rev-vdW-DF2 gives 2H-tantalum diselenide [#194] (-2.4% uniaxial strain along [1-100]) a density of electronic states g(E) within roughly 0.2 eV on either side of the Fermi level of 0.799 states/eV per atom.
HSE gives monoclinic CsRbAg6Te4 [#12] (-1.6% uniaxial strain along [001]) an a of 18.14 Å, a b-axis lattice constant of 6.189 Å, a cell parameter along the c axis of 10.49 Å, a density of 4.793 g/cm³, an average nearest-neighbor distance ⟨dNN⟩ of 2.872 Å and a shortest Ag–X distance (X in the first shell) of 2.668 Å.
optB88-vdW gives triclinic Sr2Te3 [#2] a theoretical bandgap energy of 0.69 eV.
TM gives Tl2SeCl4Br2 [I4/mmm] (+3% biaxial strain in the (001) plane, other dimensions held) a theoretical direct band gap of 2.584 eV.
PET-OMAD-S+D3(BJ) (machine-learned potential) gives Sr2GaP2O8F2 [P21/c] (+1.5% biaxial strain in the (001) plane) an atomic volume of 12.7 Å^3/atom.
GGA-PBEsol gives rhombohedral HfTiC [#160] an atomic volume of 14.6 Å^3/atom.
HSE gives monoclinic GeCu2O4 [#15] (-1% biaxial strain in the (110) plane) an a of 5.560 Å, a cell parameter along the c axis of 9.787 Å, a density of 5.791 g/cm³, an average nearest-neighbor distance ⟨dNN⟩ of 1.811 Å, a shortest Cu–X distance (X in the first shell) of 1.931 Å and a distance from copper to the furthest atom in its first coordination sphere of 1.950 Å.
SevenNet-l3i5 (machine-learned potential) predicts that orthorhombic CaPdAgSn2 [#22] (I-4m2 order) has an atomic volume of 24.0 Å^3/atom.
PBEsol+D3 predicts that orthorhombic Al8P7As [#42] (on the lattice of Ga8P7As) has a theoretical bandgap energy of 1.32 eV.
HSE predicts that orthorhombic Ce3Pt4Ge2Si2 [#71] has a largest atomic spin magnetic moment of 0.992 μ_B.
OFR2 predicts that rhombohedral LaGaO3 [R-3c] (+5.4% shear strain between [0001] and [1-100]) has a hole effective mass (harmonic mean over directions) of 1.293 m_0, a strain energy per atom of 8.756 meV/atom and a τ_shear of 4.293 GPa.
rSCAN gives orthorhombic BeHgMgS3 [#44] (remark: doubtful: it includes the strain energy of another functional's geometry) a heat of formation of -0.95 eV per atom.
OFR2 predicts that tetragonal Cu4SnSb [#99] has a heat of formation of 0.02 eV per atom.
r²SCAN predicts that orthorhombic Au3TaSe4 [#44] has a density of 7.703 g/cm³, an average nearest-neighbor distance ⟨dNN⟩ of 2.450 Å, an a of 8.151 Å, a b-axis lattice constant of 8.739 Å and a cell parameter along the c axis of 13.17 Å.
GGA-PBEsol gives monoclinic La4GeAsTe2 [#10] a density of electronic states g(E) within roughly 0.2 eV on either side of the Fermi level of 0.336 states/eV per atom, a G_Hill of 34.74 GPa, a Young's modulus E in the Hill approximation of 87.97 GPa, a ν_VRH of 0.266, a polycrystalline longitudinal sound velocity of 4.117 km/s and a polycrystalline transverse sound velocity of 2.324 km/s.
RPA@PBEsol gives hexagonal CrAl2 [#191] (remark: doubtful: it includes the strain energy of another functional's geometry) a heat of formation of 0.03 eV per atom.